*AlH(CH3) → *Al(CH3) + *H on the Al/Rh-terminated RhAl(110) facet
functional: RPBE//rev-vdW-DF2
remark: a bond is so stretched that an adsorbate may be little more than its pieces
intrinsic activation energy of the surface step, from the adsorbed reactant: 0.03 eV